Formula  Space group  Theory  Onset of direct absorption at 1 per μm [eV]  Calculated onset above band gap [eV]  Onset of direct absorption at 10 per μm [eV]  Direct absorption at 589 nm [per μm]  Efficiency of an ideal solar cell 0.5 μm thick by direct absorption [%]
Rb2TlZn2F7  I4/mmm  r2SCAN shifted to the HSE06 gap  5.84  0.37  5.86  0.00  0.0
orthorhombic Li₂CdSiO₄  No. 31  r2SCAN shifted to the HSE06 gap  5.31  0.73  5.79  0.00  0.0
C8H6CrO4  P-1  r2SCAN+rVV10 shifted to the HSE06 gap  4.14  0.01  4.55  0.00  0.0
inverse spinel Zn2SnO4  Imma  r2SCAN shifted to the HSE06 gap  3.85  1.03  4.48  0.00  0.8
hexagonal Mn(OH)Br  No. 186  r2SCAN+U+rVV10 shifted to the HSE06 gap  4.37  0.72  5.75  0.00  0.0
monoclinic Fe₂Pd(P₂O₇)₂  No. 14  r2SCAN+U shifted to the HSE06 gap  3.38  0.00  3.54  0.00  1.8
monoclinic ordered K₁.₅Na₀.₅ZrO₃  No. 12  r2SCAN shifted to the HSE06 gap  6.09  0.20  6.32  0.00  0.0
trigonal palladium rhenium oxide PdRe₂O₈  No. 147  r2SCAN+rVV10 shifted to the HSE06 gap  3.67  0.87  3.80  0.00  0.5
monoclinic AgFeSi₂O₆  No. 15  r2SCAN+U shifted to the HSE06 gap  3.35  0.03  3.47  0.00  1.9
rhombohedral sodium silver plutonium chloride NaAg₂PuCl₆  No. 148  r2SCAN+rVV10 shifted to the HSE06 gap  4.89  1.35  4.95  0.00  0.3
monoclinic thallium magnesium chloride Tl₂Mg₃Cl₈  No. 12  r2SCAN shifted to the HSE06 gap+SOC  5.02  0.18  5.16  0.00  0.0
tetragonal TlGd(PO₄)₂  No. 119  r2SCAN shifted to the HSE06 gap  3.90  0.47  4.45  0.00  0.3
monoclinic CaCoTeO₆  No. 9  r2SCAN+U shifted to the HSE06 gap  2.98  0.05  3.43  0.00  4.7
monoclinic tantalum dioxyfluoride (TaO₂F)  No. 9  r2SCAN shifted to the HSE06 gap  4.47  0.15  4.95  0.00  0.0
trigonal cesium scandium tin chloride CsScSnCl₆  No. 149  r2SCAN+rVV10 shifted to the HSE06 gap  4.24  0.02  4.24  0.00  0.0
rhombohedral Li₅NCl₂  No. 166  r2SCAN shifted to the HSE06 gap  3.27  0.14  4.13  0.00  2.2